Computed values

Calculations on a GdAlO3(001)/GaSb(110) stack with r²SCAN+rVV10 yield a work of separation of 0.76 J/m², a shortest distance across of 1.88 Å and an interface dipole of -0.21 eV. Calculations on a SrO2(001)/tetragonal ZrO2(001) stack with r²SCAN+rVV10 yield a work of separation of 1.14 J/m², a shortest distance across of 2.37 Å and an interface dipole of -2.51 eV. With r²SCAN with HSE06 band edges, we obtain for Rh on a H-terminated diamond(110) substrate (remark: this method failed its lab check) an electron barrier of 4.84 eV and a hole barrier of 0.46 eV. With r2SCAN, we obtain for Tl on a Ge(001) substrate an interface energy of 0.68 J/m². With r²SCAN+rVV10, we obtain for a film of Cd(0001) on MgSiN2(100) a spacing of 2.64 Å. With r2SCAN, we obtain for LaIr5 on a N-terminated diamond(001) substrate an interface energy of 4.03 J/m². Calculations on an InTe(111)/BaCu2O2(100) Schottky contact with r²SCAN+rVV10 with HSE06 band edges (remark: this method failed a lab check: a barrier's change between two metals on one substrate) yield an electron barrier of 1.49 eV and a hole barrier of 1.10 eV. With r²SCAN+rVV10, we obtain for a Lu(10-10)/ZrOS(100) stack a shortest distance across of 2.09 Å and an interface dipole of 1.05 eV. Calculations on Nb4N5 on a H-terminated diamond(001) substrate with r²SCAN with HSE06 band edges (remark: this method failed its lab check) yield an electron barrier of 4.18 eV and a hole barrier of 1.11 eV. With r²SCAN+rVV10, we obtain for a NiSb2(110)/Ag2BaSnSe4(100) stack (remark: this method failed a lab check: work of separation) a work of separation of 0.74 J/m². With r²SCAN+rVV10 with HSE06 band edges, we obtain for a TaC(100)/AgCd2GaS4(100) Schottky contact (remark: this method failed a lab check: a barrier's change between two metals on one substrate) an electron barrier of 0.71 eV and a hole barrier of 1.52 eV. With r2SCAN, we obtain for a film of crystalline NbWC2 on a-HfSiO4 (remark: a learned potential made the glass; this method failed its lab check) an effective work function of 4.425 eV. With r²SCAN+rVV10 with HSE06 band edges, we obtain for a CdSnP2(110)/KN3(112) heterostructure a valence offset (film less substrate) of 2.22 eV and a conduction offset (film less substrate) of -2.10 eV. With r²SCAN with hybrid band edges, we obtain for a-Zr0.6Hf0.4O2/GaAs (remark: a learned potential made the glass; this method failed its lab check) an electron barrier of 1.685 eV and a hole barrier of 2.717 eV. With r²SCAN+rVV10, we obtain for a Hf2Ge(112)/BeO(0001)A stack (remark: this method failed a lab check: work of separation) a work of separation of 2.35 J/m². Calculations on YSi on a Si(110) substrate, with Li segregation with r²SCAN with HSE06 band edges (remark: this method failed its lab check) yield an electron barrier of 0.50 eV and a hole barrier of 0.62 eV. With r²SCAN+rVV10 with HSE06 band edges, we obtain for a Ni2Si(101)/AlP(110) Schottky contact (remark: this method failed a lab check: a barrier's change between two metals on one substrate) an electron barrier of 0.80 eV and a hole barrier of 1.47 eV. Calculations on Fm-3m Cu(100) on Pm-3n V3Sb(100) with r²SCAN+rVV10 yield a work of separation of 3.15 J/m², a shortest distance across of 2.54 Å and a contact potential of 0.56 eV. With r²SCAN+rVV10, we obtain for a NiAs(10-10)/LiCl(100) stack (remark: this method failed a lab check: work of separation) a work of separation of 0.28 J/m². With r²SCAN+rVV10 with HSE06 band edges, we obtain for a TaRu(101)/TeO2(101) Schottky contact (remark: this method failed a lab check: a barrier's change between two metals on one substrate) an electron barrier of 1.32 eV and a hole barrier of 2.80 eV. Calculations on Cmcm Pd3S(001) on I41/amd TiO2(101) with r²SCAN+rVV10 with HSE06 band edges (remark: this method failed a lab check: a barrier's change between two metals on one substrate) yield an electron barrier of 0.23 eV and a hole barrier of 3.36 eV. With r²SCAN+rVV10 with HSE06 band edges, we obtain for a film of Zn(0001) on AlN(10−10) an electron barrier of 2.68 eV. With a dielectric-dependent hybrid + SOC, we obtain for the KTa0.5Sb0.5O3/KTa0.5Nb0.5O3 heterojunction, strained to SrTiO3 (001) (remark: this method failed a lab check: barrier for electrons) an electron barrier from the first layer into the second of -1.624 eV. Calculations on a film of crystalline MoWC2 on a-Al2O3, with 4.5 O/nm² at the interface with r2SCAN (remark: a learned potential made the glass) yield a work function of the parted electrode of 5.282 eV. With r²SCAN+rVV10 with HSE06 band edges, we obtain for a TlF(100)/hexagonal GaN(11-20) heterostructure a valence offset (film less substrate) of -0.58 eV and a conduction offset (film less substrate) of -0.29 eV. With HSE06, we obtain for F-43m AlSb(100) on F-43m ZnTe(100), fit 2 a valence offset (film less substrate) of 0.12 eV. With r²SCAN+rVV10, we obtain for a La2TiO5(001)/AlSb(110) stack a work of separation of 0.76 J/m², a shortest distance across of 1.74 Å and an interface dipole of -1.52 eV. Calculations on a cubic CdS(110)/ZrS3(001) stack with r²SCAN+rVV10 yield a work of separation of 0.23 J/m², a shortest distance across of 3.29 Å and an interface dipole of 0.27 eV. With r2SCAN, we obtain for TiB2 on an AlGaN2(0001) substrate an interface energy of 0.74 J/m². Calculations on an InP(100)/CuAlTe2(001) heterostructure, coincidence cell 2 with r²SCAN+rVV10 with dielectric-dependent hybrid r²SCAN band edges (remark: not checked against measurements) yield a valence offset (film less substrate) of -0.79 eV and a conduction offset (film less substrate) of -1.48 eV. Calculations on a film of largely disordered BeHf on a-Al2O3, with 2 O/nm² at the interface with r2SCAN (remark: a learned potential made the glass; this method failed its lab check) yield an effective work function of 3.663 eV. With r²SCAN+rVV10, we obtain for a TbMg(110)/YF3(010) stack (remark: this method failed a lab check: work of separation) a work of separation of 0.74 J/m².